DFT results

## splitting of surface-bound CH2CH into surface-bound CH2C and one hydrogen adatom on the molybdenum/silicon-terminated (110) face of tetragonal MoSi2
optB88-vdW//rev-vdW-DF2 results
remark: not checked against measurements
surface reaction energy ΔE, each adsorbate in its own cell: -0.29 eV

## the reaction C2H6* → C2H5* + H* on Ru(0001)
r²SCAN+rVV10//rev-vdW-DF2 results
remark: not checked against measurements
surface reaction energy ΔE, each adsorbate in its own cell: -0.44 eV